{"formula": "C₅H₅AgN₂O₄", "sg": "C2/c", "xc": "r²SCAN+rVV10", "nearest-neighbour bond length d(N–H) [Å]": 1.02, "nearest-neighbour bond length d(C–H) [Å]": 1.08, "nearest-neighbour bond length d(O–N) [Å]": 1.24, "nearest-neighbour bond length d(C–O) [Å]": 1.28, "nearest-neighbour bond length d(Ag–O) [Å]": 2.28}
{"formula": "Li9Al4Sn5", "sg": "P-3m1", "xc": "DFT (r2SCAN)", "Li–Li nearest-neighbor distance [Å]": 2.67, "nearest-neighbour bond length d(Al–Sn) [Å]": 2.75, "nearest-neighbour bond length d(Li–Sn) [Å]": 2.85, "nearest-neighbour bond length d(Li–Al) [Å]": 2.91}
{"formula": "CeSeBr", "sg": "P21/c", "xc": "r²SCAN+rVV10", "nearest-neighbour bond length d(Ce–Se) [Å]": 2.94, "nearest-neighbour bond length d(Ce–Br) [Å]": 3.05}
{"formula": "Ba₂YbTaO₆ (barium ytterbium tantalum oxide)", "sg": "I4/m", "xc": "DFT (r2SCAN)", "nearest-neighbour bond length d(Ta–O) [Å]": 1.99, "nearest-neighbour bond length d(Yb–O) [Å]": 2.21, "nearest-neighbour bond length d(Ba–O) [Å]": 2.92}
{"formula": "BaAgAs", "sg": "P63/mmc", "xc": "r²SCAN+rVV10", "nearest-neighbour bond length d(Ag–As) [Å]": 2.66, "nearest-neighbour bond length d(Ba–Ag) [Å]": 3.47}
{"formula": "intermetallic SrPdAuAl₂", "sg": "P4/nmm", "xc": "DFT (r2SCAN)", "nearest-neighbour bond length d(Pd–Al) [Å]": 2.51, "nearest-neighbour bond length d(Au–Al) [Å]": 2.61, "nearest-neighbour bond length d(Sr–Pd) [Å]": 3.35}
{"formula": "intermetallic Sr₂Zn₃Al₅", "sg": "Ibam", "xc": "DFT (r2SCAN)", "nearest-neighbour bond length d(Zn–Al) [Å]": 2.58, "nearest-neighbour bond length d(Sr–Zn) [Å]": 3.28}
{"formula": "intermetallic Pd₂Pt₂Au₃", "sg": "C2/m", "xc": "DFT (r2SCAN)", "Pt–Pt nearest-neighbor distance [Å]": 2.73, "nearest-neighbour bond length d(Pd–Au) [Å]": 2.76, "Au–Au nearest-neighbor distance [Å]": 2.82}
{"formula": "intermetallic CaY₃", "sg": "R3̄m", "xc": "DFT (r2SCAN)", "Y–Y nearest-neighbor distance [Å]": 3.60, "Ca–Ca nearest-neighbor distance [Å]": 3.68}
{"formula": "Cr₁₄MoO₂₄ (chromium molybdenum oxide)", "sg": "P1̄", "xc": "r²SCAN+U", "nearest-neighbour bond length d(Mo–O) [Å]": 1.88, "nearest-neighbour bond length d(Cr–O) [Å]": 1.89}
{"formula": "CaTi2TeO8", "sg": "C2/m", "xc": "DFT (r2SCAN)", "nearest-neighbour bond length d(Ti–O) [Å]": 1.77, "nearest-neighbour bond length d(Te–O) [Å]": 1.91, "nearest-neighbour bond length d(Ca–O) [Å]": 2.28}
{"formula": "intermetallic La₂Au₃Zn₆", "sg": "P6̄2m", "xc": "DFT (r2SCAN)", "Zn–Zn nearest-neighbor distance [Å]": 2.51, "nearest-neighbour bond length d(Au–Zn) [Å]": 2.65, "nearest-neighbour bond length d(La–Au) [Å]": 3.20}
{"formula": "BaSr2Ag3", "sg": "P4/mmm", "xc": "DFT (r2SCAN)", "nearest-neighbour bond length d(Sr–Ag) [Å]": 3.35, "nearest-neighbour bond length d(Ba–Ag) [Å]": 3.55}
{"formula": "W₂AlB (tungsten aluminum boride)", "sg": "P6₃/mmc", "xc": "DFT (r2SCAN)", "nearest-neighbour bond length d(W–B) [Å]": 2.15, "nearest-neighbour bond length d(W–Al) [Å]": 2.76}
{"formula": "intermetallic Ba₃Sr₄Ca", "sg": "Immm", "xc": "DFT (r2SCAN)", "Sr–Sr nearest-neighbor distance [Å]": 4.02, "nearest-neighbour bond length d(Sr–Ca) [Å]": 4.04, "Ba–Ba nearest-neighbor distance [Å]": 4.12}
{"formula": "LaInIrO₆ (lanthanum indium iridium oxide)", "sg": "P3̄1c", "xc": "DFT (r2SCAN)", "nearest-neighbour bond length d(Ir–O) [Å]": 1.93, "nearest-neighbour bond length d(In–O) [Å]": 2.16, "nearest-neighbour bond length d(La–O) [Å]": 2.45}
{"formula": "Rb₃TbHo₂O₆ (rubidium terbium holmium oxide)", "sg": "C2/m", "xc": "DFT (r2SCAN)", "nearest-neighbour bond length d(Ho–O) [Å]": 2.30, "nearest-neighbour bond length d(Tb–O) [Å]": 2.32, "nearest-neighbour bond length d(Rb–O) [Å]": 2.90}
{"formula": "Mn₃Sb₂ (manganese antimonide)", "sg": "R3̄m", "xc": "DFT (r2SCAN)", "nearest-neighbour bond length d(Mn–Sb) [Å]": 2.78}
{"formula": "intermetallic TiMn₂Rh₃", "sg": "P4/mmm", "xc": "DFT (r2SCAN)", "nearest-neighbour bond length d(Ti–Rh) [Å]": 2.62, "nearest-neighbour bond length d(Mn–Rh) [Å]": 2.63}
{"formula": "BaCeMoN₄ (barium cerium molybdenum nitride)", "sg": "P2₁/m", "xc": "DFT (r2SCAN)", "nearest-neighbour bond length d(Mo–N) [Å]": 1.80, "nearest-neighbour bond length d(Ce–N) [Å]": 2.32, "nearest-neighbour bond length d(Ba–N) [Å]": 2.67}
{"formula": "Ca₂TmBiO₆ (calcium thulium bismuth oxide)", "sg": "R3", "xc": "DFT (r2SCAN)", "nearest-neighbour bond length d(Bi–O) [Å]": 2.09, "nearest-neighbour bond length d(Tm–O) [Å]": 2.16, "nearest-neighbour bond length d(Ca–O) [Å]": 2.32}
{"formula": "intermetallic Eu₃Au", "sg": "Pnma", "xc": "DFT (r2SCAN)", "nearest-neighbour bond length d(Eu–Au) [Å]": 3.08}
{"formula": "ScNi₉Sb₂ (scandium nickel antimonide)", "sg": "P4/mmm", "xc": "DFT (r2SCAN)", "Ni–Ni nearest-neighbor distance [Å]": 2.57, "nearest-neighbour bond length d(Ni–Sb) [Å]": 2.57, "nearest-neighbour bond length d(Sc–Ni) [Å]": 2.61}
{"formula": "Sr₂YAgCu₂O₇", "sg": "Ima2", "xc": "r²SCAN+U", "nearest-neighbour bond length d(Cu–O) [Å]": 1.91, "nearest-neighbour bond length d(Ag–O) [Å]": 2.02, "nearest-neighbour bond length d(Y–O) [Å]": 2.37, "nearest-neighbour bond length d(Sr–O) [Å]": 2.43}
{"formula": "Y₂W₂C₃ (yttrium tungsten carbide)", "sg": "C2/m", "xc": "DFT (r2SCAN)", "nearest-neighbour bond length d(W–C) [Å]": 2.03, "nearest-neighbour bond length d(Y–C) [Å]": 2.43}
{"formula": "LaNiAl11", "sg": "C2/m", "xc": "DFT (r2SCAN)", "nearest-neighbour bond length d(Ni–Al) [Å]": 2.55, "Al–Al nearest-neighbor distance [Å]": 2.57, "nearest-neighbour bond length d(La–Al) [Å]": 3.30}
{"formula": "Ni2RhIr", "sg": "Cm", "xc": "DFT (r2SCAN)", "nearest-neighbour bond length d(Ni–Ir) [Å]": 2.55, "nearest-neighbour bond length d(Ni–Rh) [Å]": 2.55}
{"formula": "Y4In3Al", "sg": "P4/mmm", "xc": "DFT (r2SCAN)", "nearest-neighbour bond length d(Y–Al) [Å]": 3.15, "nearest-neighbour bond length d(Y–In) [Å]": 3.24}
{"formula": "SrNiN", "sg": "Pnma", "xc": "DFT (r2SCAN)", "nearest-neighbour bond length d(Ni–N) [Å]": 1.76, "nearest-neighbour bond length d(Sr–N) [Å]": 2.62}
{"formula": "SrCu₃Pd₄O₁₂ (strontium copper palladium oxide)", "sg": "Im3̄", "xc": "r²SCAN+U", "nearest-neighbour bond length d(Cu–O) [Å]": 1.93, "nearest-neighbour bond length d(Pd–O) [Å]": 2.01, "nearest-neighbour bond length d(Sr–O) [Å]": 2.66}
{"formula": "CdCoFeF₆ (cadmium cobalt iron fluoride)", "sg": "P4₂nm", "xc": "r²SCAN+U", "nearest-neighbour bond length d(Co–F) [Å]": 2.02, "nearest-neighbour bond length d(Fe–F) [Å]": 2.03, "nearest-neighbour bond length d(Cd–F) [Å]": 2.18}
{"formula": "Sr2AuAs", "sg": "Fm-3m", "xc": "r²SCAN+rVV10", "nearest-neighbour bond length d(Sr–As) [Å]": 3.27, "nearest-neighbour bond length d(Sr–Au) [Å]": 3.27}